First-principles data

formula & symmetry & theory & result \\
\hline
YScGaN3 & P3m1 & PET-OMAD-S (machine-learned potential) & G$_{VRH}$ 72.03 GPa; VRH Young's modulus 191.5 GPa; elastic stiffness c11 333.0 GPa; elastic stiffness c12 139.0 GPa; elastic stiffness c13 92.90 GPa; elastic stiffness c33 364.9 GPa \\
Hf$_5$S$_8$Se$_2$ & P$\bar{3}$m1 & PET-OMat-S+D3(BJ) (machine-learned potential) & G$_{VRH}$ 28.34 GPa; VRH Young's modulus 69.16 GPa; elastic stiffness c11 133.9 GPa; elastic stiffness c12 28.65 GPa; elastic stiffness c13 11.57 GPa; elastic stiffness c33 48.62 GPa \\
TiNb$_5$CN$_5$ & P4mm & PET-OMat-S (machine-learned potential) & G$_{VRH}$ 103.9 GPa; VRH Young's modulus 277.2 GPa; elastic stiffness c11 454.9 GPa; elastic stiffness c12 272.4 GPa; elastic stiffness c13 135.1 GPa; elastic stiffness c33 521.5 GPa \\
Pd2MgNiO4 & C2/m & PET-OMat-S (machine-learned potential) & G$_{VRH}$ 65.43 GPa; VRH Young's modulus 167.3 GPa \\